First-principles data

compound, symmetry, theory, mass density [g/cm^3], mean nearest-neighbor separation [Å], cell parameter a [Å], lattice parameter c [Å], average Hf-site bond length (first coordination sphere) [Å]
Hf2ZrPb3O9, P4mm, rev-vdW-DF2, 9.346, 2.150, 4.130, 12.64, 1.987